With r²SCAN, we obtain for GaAl₃N₄ (gallium aluminum nitride) (Pmn2₁) an ε(0) of 8.6.
With r²SCAN+SOC, we obtain for intermetallic ScPt₂Zn (I4/mmm) an atomic volume of 15.6 Å^3/atom.
Calculations on Ge1 Hg1 Li2 S2 Te2 (C2) with PBEsol yield an atomic volume of 24.9 Å^3/atom.
With PET-OMat-S (machine-learned potential), we obtain for CaPd3ZnAl (P2/m) (remark: without LO-TO splitting) an ω_max(Γ) of 313 1/cm.
With r²SCAN, we obtain for Mg₂V₂O₇ (magnesium vanadium oxide) (C2/m) (-1.5% biaxial strain in (100), no Poisson relaxation) (remark: without LO-TO splitting) an ω_max(Γ) of 953 1/cm.
Calculations on Sc₂AlGaN₄ (scandium aluminum gallium nitride) (C2/m) (under biaxial strain of +1.2% in the (001) plane) with BLYP yield an atomic volume of 10.9 Å^3/atom.
Calculations on Sc₂Te₃ (scandium telluride) (Immm) with PBEsol (remark: doubtful: the k-points may have missed a band edge, or a crossing of bands) yield a direction-averaged CLTE at 300 K of 14.90 ppm/°C and a Grüneisen parameter at 300 K of 1.133.
Calculations on C3 Ge2 (C2/m) with GFN1-xTB (tight binding) yield an atomic volume of 11.3 Å^3/atom.
With HSE06, we obtain for In2GaAlSe4 (C2) (+4.5% biaxial strain in the (001) plane, other dimensions held) a calculated smallest valence-to-conduction band gap at the same k-point of 2.518 eV.
With r²SCAN, we obtain for Ge2 Si1 Sn1 (P4̄m2) (under biaxial strain of -1.5% in the (001) plane) a calculated smallest valence-to-conduction band gap at the same k-point of 0.438 eV.
Calculations on Cs2Na2ZrS3Se (P1) with r²SCAN yield an ε(0) of 6.2.
With r²SCAN, we obtain for AuSnSb (gold tin antimonide) (P3m1) (3 GPa) a density of electronic states g(E) within roughly 0.2 eV on either side of the Fermi level of 0.409 states/eV per atom and an average v_F of 11.86 10⁵ m/s.
With rVV10, we obtain for Nb1 S2 Se2 Sn1 (P3̄m1) (under biaxial strain of -2.4% in the (0001) plane) a density of electronic states g(E) within roughly 0.2 eV on either side of the Fermi level of 0.380 states/eV per atom, an elastic strain energy of 12.31 meV atom⁻¹ and a mean biaxial stress (tension positive) of -3.670 GPa.
Calculations on intermetallic SrCaAg₂Ga₂ (P3̄m1) with optPBE-vdW yield a formation energy from the elements of -0.42 eV/atom.
With r²SCAN, we obtain for KNaO6At2 (R3) an atomic volume of 16.1 Å^3/atom.
Calculations on HfAuZn2 (Immm) with HSE06 yield a calculated band gap E_g of 0.00 eV.
With r²SCAN, we obtain for HgGaAlTe2Se2 (C2) a mean bond length at the Te site for 3-fold coordination of 2.686 angstrom and a mean bond length at the Se site for 3-fold coordination of 2.532 angstrom.
Calculations on In1 O3 Sb1 (Pna2₁) with HSE06 yield a calculated smallest valence-to-conduction band gap at the same k-point of 3.852 eV.
Calculations on Fe6Co3SiGe2 (C2/m) with PBEsol (remark: doubtful: it relaxed to a cell whose proportions differ from the given one's by over 8%) yield a formation energy from the elements of -0.20 eV/atom.
With BEEF-vdW, we obtain for intermetallic Nb₃Pd (Cmmm) an average v_F of 4.341 10⁵ m/s, a polarization-averaged intraband plasma energy of 5.710 eV, a mean ρ_0 × λ over crystal directions of 8.323 10⁻¹⁶ Ω m² and a ΔE relative to Pm3̄n of -33.54 meV atom⁻¹.
Calculations on RbLiCdO2 (P3m1) with optB86b-vdW yield a conduction-band effective mass of 0.28 m₀.
Calculations on CaLa₂InN (calcium lanthanum indium nitride) (P4/mmm) with PBEsol yield a C33 of 106.4 GPa, a C44 of 44.77 GPa, a polarization-averaged intraband plasma energy of 2.282 eV, a ħω_p,ab of 2.328 eV, a mean ρ_0 × λ over crystal directions of 33.05 10⁻¹⁶ Ω m² and a basal-plane ρλ of 32.66 10⁻¹⁶ Ω m².
With PBEsol, we obtain for intermetallic NbAu₅ (Cmmm) an atomic volume of 17.1 Å^3/atom.
Calculations on Y₂CuLiC (yttrium copper lithium carbide) (P4/mmm) with PBEsol yield a calculated band gap E_g of 0.00 eV.
Calculations on NbPd2Al (P4/mmm) (at 6 GPa) with r²SCAN+SOC yield a calculated band gap E_g of 0.00 eV.
With PBEsol, we obtain for Al₄GaAs₅ (aluminum gallium arsenide) (Imm2) a hole effective mass m_h* harmonically averaged over directions of 0.204 m₀, a G_VRH of 40.20 GPa, an E_VRH of 101.6 GPa, a Poisson's ratio (Voigt–Reuss–Hill average) of 0.264 and an estimated Vickers hardness (empirical correlation) of 6.070 GPa.
With HSE06, we obtain for vacancy-ordered double perovskite Cs₂SnBr₆ a calculated smallest valence-to-conduction band gap at the same k-point of 2.731 eV.
With PET-OMAD-S (machine-learned potential), we obtain for La2PdZn (Amm2) (remark: doubtful: it relaxed to a cell whose proportions differ from the given one's by over 8%) a bulk modulus B of 61 GPa.
With HSE06, we obtain for CuAl2-type Zr₂Ni a density of electronic states g(E) within roughly 0.4 eV on either side of the Fermi level of 0.741 states/eV per atom.
With HSE06, we obtain for PdNi₂InSb (palladium nickel indium antimonide) (P3m1) (10 GPa) a calculated band gap E_g of 0.00 eV.
Calculations on TaRuN₂ (tantalum ruthenium nitride) (Pmm2) with LDA+SOC yield a density of electronic states g(E) within roughly 0.2 eV on either side of the Fermi level of 0.349 states/eV per atom and an average v_F of 4.219 10⁵ m/s.
Calculations on Ag1 K1 S1 Se1 Zn1 (P1̄) with PBEsol (remark: doubtful: it relaxed to a cell whose proportions differ from the given one's by over 8%) yield an atomic volume of 24.8 Å^3/atom.